We ran MACE-MPA-0 (machine-learned potential) on NdLa (R-3m, no. 166) (+0.75% biaxial strain in the (0001) plane) and found that its total energy per atom referenced to zero strain is 0.852 meV atom⁻¹ and its ⟨σ_∥⟩ (tension positive) is 0.497 GPa.
When high-temperature tetragonal NbPO₅ (started as P4/n) is calculated with rSCAN, the computed smallest direct gap is 4.003 eV.
We ran GGA-PBE on BaPbSn₂O₆ (Pmm2, no. 25) (+2% biaxial strain in the (100) plane, other dimensions held) and found that its ⟨σ_∥⟩ (tension positive) is 5.149 GPa.
When Li2BiNbO6 (R3) (-1% biaxial strain in the (0001) plane) is calculated with GGA-PBEsol, the total energy per atom referenced to zero strain is 1.701 meV atom⁻¹ and the ⟨σ_∥⟩ (tension positive) is -2.127 GPa.
We ran GGA-PBE on CdZnO2 (P-4m2) and found that its cell parameter a is 3.424 Å, its unit-cell parameter c is 4.968 Å, its D_calc is 5.981 g cm⁻³, its mean distance to the closest neighbouring atom is 2.069 Å, its shortest Cd–neighbor distance in the first coordination shell is 2.221 Å and its longest Cd bond length in the first coordination shell is 2.221 Å.
When GeSi₅ (I-4m2, no. 119) (-1% biaxial strain in the (110) plane) is calculated with Tersoff (force field) (remark: without LO-TO splitting), the top zone-centre optical mode is 534 cm-1.
When FeB-type TiSi (Pnma, no. 62) (+1% uniaxial strain along [001]) is calculated with PET-OMat-S (machine-learned potential), the lowest zone-center optical phonon frequency (negative if imaginary) is 162.0 cm-1.
We ran HSE06 on AlN (-2.4% biaxial strain in the (0001) plane, other dimensions held) and found that its computed smallest direct gap is 6.358 eV. In the lab, unstrained AlN (wurtzite, P63mc) shows a band gap of 6.2 eV (300 K, direct).
When a sheet of GaS is calculated with LDA+SOC, the computed energy band gap is 2.23 eV.
We ran r²SCAN on L12 NbRu₃ (-1.6% biaxial strain in the (001) plane) (remark: without LO-TO splitting) and found that its top zone-centre optical mode is 213 cm-1.
When OsRuAs₄ (P2/m, no. 10) (-1.5% uniaxial strain along [001]) is calculated with PET-MAD-S 1.6 (machine-learned potential), the mean atomic volume is 16.9 Å³/atom.
When ordered BaZr₀.₅Ti₀.₅O₃ (Fm-3m, no. 225) is calculated with GGA-PBEsol, the average electron effective mass is 0.59 mₑ.